Calculated properties

At the SevenNet-l3i5+D3(BJ) (machine-learned potential) level, substitutional Zr on the Cd site in Cd2SnO4 (#55) (1 in 8) shows a substitution energy of -3.60 eV.
At the r2SCAN meta-GGA level, substitutional Be on the In site in rock salt InSe (1 in 16) (remark: doubtful: it includes the strain energy of another functional's geometry) shows a substitution energy of 0.39 eV.
According to SevenNet-l3i5 (machine-learned potential), Ag substituting for Pt (14-fold site) in Pt3NiAl4 (P4/mmm) (1 in 12) (remark: doubtful: it relaxed to a cell whose proportions differ from the given one's by over 8%) has a substitution energy of 1.81 eV.
According to PET-OMAD-S (machine-learned potential), Se substituting for Br (next to 3 Sc and 1 Y) in Y2Sc2BBr5 (C2/m) (1 in 15) has a substitution energy of -0.07 eV.
At the HSE06 hybrid DFT level, substitutional Pt on the Au site in Zr4AuSnC2 (#187) (1 in 4) (remark: doubtful: it includes the strain energy of another functional's geometry) shows a substitution energy of -0.64 eV.
According to r2SCAN meta-GGA, La substituting for Ti in TiCr2 (Fd-3m) (1 in 8) has a substitution energy of 3.84 eV.
At the MACE-MPA-0 (machine-learned potential) level, substitutional Br on the Te site (site 3 of 3) in Au2GaTe3 (#9) (1 in 18) shows a substitution energy of -0.65 eV.
According to HSE06 hybrid DFT, Hf substituting for Ti in Ti3Ni4 (R-3) (1 in 12) (remark: doubtful: it includes the strain energy of another functional's geometry) has a substitution energy of -0.17 eV.
According to DFT-LDA, substitutional Fe on the Ni site in MoNiAl10 (#148) (1 in 4) (remark: doubtful: it includes the strain energy of another functional's geometry) has a substitution energy of -0.48 eV.
At the DFT (PBEsol) level, substitutional Br on the Te site (4-fold site) in Cr4VTe8 (#164) (1 in 16) shows a substitution energy of -0.30 eV.
According to rVV10, substitutional Bi on the Se site (site 2 of 3) in ordered HfSe1.5Te0.5 (#6) (1 in 12) has a substitution energy of 2.53 eV.
According to DFT-LDA, Bi substituting for Sn (site 2 of 3) in Sn3PtS3Se5 (P3m1) (1 in 9) (remark: doubtful: it includes the strain energy of another functional's geometry) has a substitution energy of 0.72 eV.
At the r2SCAN meta-GGA level, substitutional Co on the Al site (next to 8 Al and 4 Mn) in Mn5Al8 (#160) (1 in 16) (remark: doubtful: the cell isn't fully relaxed) shows a substitution energy of -0.50 eV.
According to DFT (PBEsol), Ni substituting for Mg in MgO (Fm-3m) (1 in 27) has a substitution energy of 4.31 eV.
According to r2SCAN+SOC, substitutional Zr on the Ti site in Ti2Mo (#139) (1 in 18) has a substitution energy of 0.18 eV.
At the SevenNet-0 (machine-learned potential) level, substitutional Co (site 1 of 3) in open-framework Si (Si24) (1 in 60) shows a substitution energy of 0.27 eV.
According to TPSS, substitutional Ru on the Sr site (17-fold site) in β-Sr2SiO4 (#14) (1 in 8) (remark: doubtful: it includes the strain energy of another functional's geometry) has a substitution energy of 8.82 eV.
According to DFT-LDA, substitutional Hf on the Pd site (next to 9 Pd and 5 Ti) in Ti3Pd5 (#123) (1 in 20) (remark: doubtful: it includes the strain energy of another functional's geometry) has a substitution energy of 1.54 eV.
At the DFT (PBEsol) level, substitutional Al on the Cu site in 3R-ScCuO2 (1 in 7) shows a substitution energy of -0.82 eV.
At the r2SCAN meta-GGA level, Mo substituting for Sb in Sc2SbSe (Pnma) (1 in 8) shows a substitution energy of 4.73 eV.
According to GAM, substitutional K on the Sr site in Sr2SnO4 (#138) (1 in 8) (remark: doubtful: it includes the strain energy of another functional's geometry) has a substitution energy of 3.86 eV.
At the rSCAN level, Sn substituting for In in La2Pd4InAl (P-3m1) (1 in 4) (remark: doubtful: it includes the strain energy of another functional's geometry) shows a substitution energy of -0.14 eV.
At the HSE06+D3(BJ) level, substitutional N on the S site (site 3 of 5) in ZrSn3S5Se3 (#156) (1 in 15) shows a substitution energy of 2.47 eV.
At the r2SCAN meta-GGA level, substitutional Zn on the Cu site in HfCuSn (#157) (1 in 9) shows a substitution energy of 0.42 eV.